Ga3In2As4Sb (Imm2) by WC (remark: doubtful: it includes the strain energy of another functional's geometry) => formation energy -0.22 eV/atom
GaIn2P3 (Cm), neutral In vacancy defect (site 3 of 4), supercell size: 36 atoms by DFT-r2SCAN => calculated largest energy gap near the Fermi level 1.081 eV, calculated occupied-unoccupied gap 0.000 eV
TiCe3Sb5 (P6_3/mcm), substitutional Bi impurity at the Sb site (8-fold site), 1/20 substitution by DFT-PBEsol => electronic DOS in a window of about ±0.4 eV centered on the Fermi energy 2.637 states/eV per atom, DOS spin polarization near EF 52.08 %, total spin magnetic moment of the cell 8.476 μB, maximum local spin moment 0.604 μB
RbFr4Br5 (100) surface (Immm), 5.1 Å thick by DFT-PBEsol => calculated band gap 3.88 eV
MgSn2O5 (Cmc21), neutral Sn vacancy (site 2 of 2), 32-atom cell by DFT-r2SCAN => total spin magnetic moment of the cell 2 μB, maximum local spin moment 0.572 μB
Zn4Cd2STe5 (P1) by evGW0@PBEsol => calculated largest energy gap near the Fermi level 1.695 eV, calculated occupied-unoccupied gap 1.695 eV
Ni3Rh (100) surface (Pmmn), 8.2 Å thick by GAM => workfunction 4.82 eV
Cr3V2 (I4/mmm) by AM05 => electronic DOS in a window of about ±0.4 eV centered on the Fermi energy 0.777 states/eV per atom
Sn4Pt2Mn (R-3m) by vdW-DF-C09 => electronic DOS in a window of about ±0.4 eV centered on the Fermi energy 0.416 states/eV per atom, DOS spin polarization near EF -14.07 %, maximum local spin moment 3.571 μB
IrRu (I4_1/amd), substitutional Au impurity at the Ir site, 1/16 substitution by BEEF-vdW => electronic DOS in a window of about ±0.4 eV centered on the Fermi energy 1.061 states/eV per atom
cation-ordered rock-salt lithium orthoniobate, substitutional Zn impurity at the Li site, 1/12 substitution by r²SCAN+D3(BJ) => calculated largest energy gap near the Fermi level 2.916 eV, calculated occupied-unoccupied gap 0.523 eV
PbGeP2O8 (C2/c), neutral Ge vacancy defect, supercell size: 48 atoms by DFT-r2SCAN => mean outward NN displacement Δr around the defect 0.247 angstrom, maximum atomic displacement in the host lattice 0.517 angstrom
WO3 (Pbcm), N substituting for O (site 1 of 3), 1 in 24 by DFT-PBEsol => substitutional energy 4.80 eV
Ga2RaSiSe6 (P1) by rev-vdW-DF2 => calculated largest energy gap near the Fermi level 2.124 eV, calculated occupied-unoccupied gap 2.124 eV
YSbS3 (010) surface (P2_1/m), 6.1 Å thick by DFT-r2SCAN => E_vac − E_CBM 4.36 eV
HgCuSI (010) surface (Pna2_1), 8.3 Å thick by HSEsol => calculated band gap 2.11 eV
AlCuAuMn (110) surface (F-43m), 4.3 Å thick by DFT-r2SCAN => magnetization M 1.13 μB/atom
V2MgCl6 (C2/m), 2D sheet, N = 2 layers by r²SCAN+D3(BJ) (remark: not the ground state; doubtful) => hole conductivity effective mass (directional harmonic mean) 4.420 m₀
GaTa2Hf2Si (C2) by DFT-HSE06 => cell volume per atom 17.6 Å³/atom
zinc gallium telluride (I-42m) by SCAN0 => calculated band gap 1.90 eV; vs measured: ZnGa2Te4 (phase not stated): band gap = 1.35 eV (298 K, defect chalcopyrite structure uncertain)
Mo3Ta5 (010) surface (C2/m), 4.8 Å thick by DFT-r2SCAN => electronic DOS in a window of about ±0.2 eV centered on the Fermi energy 0.693 states/eV per atom
SrHN (001) surface (Cmcm), 13.6 Å thick by DFT-HSE06 => z_max − z_min of the slab's atomic positions 12.61 angstrom, smallest interatomic separation 1.032 angstrom
iron (001) surface (Fm-3m), 10.2 Å thick by DFT-r2SCAN => electronic DOS in a window of about ±0.2 eV centered on the Fermi energy 0.820 states/eV per atom, DOS spin polarization near EF -69.09 %, maximum local spin moment 2.918 μB
Ga2Se5 (C2/m) by HSE06+D3 => length of lattice vector a 12.83 angstrom, lattice parameter b 3.766 angstrom, unit cell dimension c 9.329 angstrom, mass per unit volume 4.889 g/cm3, ⟨dNN⟩ 2.416 angstrom, β (conventional cell) 126.4 °
YScO4 (Cm), (010) surface, 3.5 Å film by DFT-HSE06 => ionisation energy 5.83 eV
FeMnCaSi2 (I-4m2) by PBEsol+DMFT => max. long-lived d moment (PM state) 2.275 μB, highest instantaneous on-site magnetic moment of the d electrons 2.786 μB
Sc3SiTe2 (C2/m), substitutional P impurity at the Te site (site 2 of 3), 1/12 substitution by DFT-r2SCAN => substitutional energy -0.15 eV
HfIrCoGa (F-43m) by DFT-PBEsol => electronic DOS in a window of about ±0.4 eV centered on the Fermi energy 0.459 states/eV per atom, DOS spin polarization near EF 23.45 %, maximum local spin moment 0.911 μB
ZnLaSi (110) surface (I4_1md), 6.0 Å thick by DFT-r2SCAN => workfunction 3.38 eV
zinc-blende tin carbide by DFT-r2SCAN => calculated band gap 0.97 eV
Ti6RuAlC4 (P-6m2), neutral Ti vacancy (site 3 of 3), 48-atom cell, from the pure elements by r²SCAN+rVV10 => ΔEf 7.95 eV
HfMgAs2 (10-10) surface (R-3m), 6.6 Å thick by PET-OMat-S (machine-learned potential) => E_surf 1.03 J m-2